First-principles data

Formula; Space group; Case; Method; Remark; Substitutional energy [eV]
In3GaP4; P-43m; Pb substituting for Ga, 1 in 4; MACE-MPA-0+D3(BJ) (machine-learned potential); -; 1.70
HfSiO4; I41/amd; N substituting for O, 1 in 24; SevenNet-l3i5 (machine-learned potential); -; 5.52
zinc-blende InSb; F-43m; Cd substituting for In, 1 in 16; PBE+D3(BJ); doubtful: it includes the strain energy of another functional's geometry; 0.41
6R-CaSi2; -; indium substitutional on silicon (site 1 of 2), 1/16 substitution; LDA; doubtful: it includes the strain energy of another functional's geometry; 0.76
vacancy-ordered double perovskite PtK2Br6; #225; selenium substitutional on bromine, 1/24 substitution; revTPSS; doubtful: it includes the strain energy of another functional's geometry; 1.78
Al4CuW; #67; iron substitutional on copper, 1/6 substitution; SevenNet-l3i5 (machine-learned potential); -; -0.44
Ni2Th; #227; platinum substitutional on nickel, 1/16 substitution; r2SCAN; -; -1.34
MgZn3O4; P3m1; La substituting for Mg, 1 in 4; MACE-MPA-0 (machine-learned potential); -; 0.35
YBiO4; I41/amd; Lu substituting for Y, 1 in 4; SevenNet-l3i5 (machine-learned potential); -; -0.10
Cd2SeTe; #160; iodine substitutional on tellurium, biaxial ε∥ = -1.2% in (0001) ({111} in cubic indices), 1/7 substitution; revPBE+D3(BJ); doubtful: it includes the strain energy of another functional's geometry; 0.16
NbSSe; #164; tungsten substitutional on niobium, 1/8 substitution; PBEsol; doubtful: it includes the strain energy of another functional's geometry; 0.89
ScTaGe2Te2; P4mm; Bi substituting for Ge, 1 in 8; PET-OMat-S (machine-learned potential); -; 1.15